At the HSE06 hybrid DFT level, the $\mathrm{Sr_{Hf}}$–$\mathrm{Ta_{Hf}}$ pair in ferroelectric orthorhombic hafnium oxide (charge 0, spin 1/2, about C1 symmetry, nucleus: Hf with 7 O at 2.02 to 2.25 Å, 2.08 Å from the atom with the most spin) (remark: this charge is never the stable one; the electron may be partly the host's own; the isotropic part lacks core polarization) shows a ¹⁷⁷Hf A-tensor eigenvalue of smallest magnitude of -24.1 MHz, an intermediate-magnitude principal value of the ¹⁷⁷Hf hyperfine tensor of -25.7 MHz and a ¹⁷⁷Hf A-tensor eigenvalue of largest magnitude of -27.4 MHz.